First-principles data

HfSiO4 (space group I41/amd) (-1% biaxial strain in the (100) plane) was studied in HSE06 (remark: doubtful: the k-points may have missed a band edge, or a crossing of bands), where its theoretical direct band gap equals 7.660 eV. Within r2SCAN, Pt₄Si (space group #87) (remark: without LO-TO splitting) is found to have an ω_max(Γ) of 344 cm-1. CsNbRb₂Se₃Te (space group #8) (uniaxially strained by +1% along [010]) was studied in HSE06, where its theoretical direct band gap equals 2.626 eV. Within r2SCAN50, AlAsLaP (space group #9) (fixed InAlPAs cell) is found to have a theoretical electronic band gap of 2.99 eV. Within LDA, CdHg2ZnTeS3 (space group Amm2) (+6.75% shear strain between [010] and [001]) is found to have an energy difference ΔE with respect to the unstrained lattice of 10.41 meV atom⁻¹ and a shearing stress of 1.954 GPa. Al₂Ca₂Se₅ (space group #164) (+1.5% (0001) biaxial strain) was studied in rVV10, where its lowest ω_opt(Γ) (< 0 if imaginary) equals 38.53 cm-1. Within SevenNet-l3i5 (machine-learned potential), AsILi₆O₅ (space group #216) is found to have a bulk modulus K of 54 GPa. Within r2SCAN, GeHfN₂O (space group #107) is found to have a theoretical density of 6.468 g/cm3, an avg. NN distance rNN of 1.891 Å, a lattice constant a of 3.816 Å, a unit cell dimension c of 10.41 Å and an average nearest-neighbor distance at the 5-coordinate Ge site of 1.960 Å. Within HISS, Ga₂MgSrZn (space group #119) (3 GPa) (remark: without LO-TO splitting) is found to have an ω_max(Γ) of 262 cm-1. Within SOGGA, CaFr₂H₄ (space group #139) is found to have an elastic Debye temperature θD of 172.0 K. CaGeSe₂ (space group #166) was studied in HSE06, where its theoretical electronic band gap equals 1.99 eV. ordered Al₀.₅Ga₀.₅As₀.₅Sb₀.₅ (space group #9) was studied in HSE06, where its theoretical direct band gap equals 1.679 eV.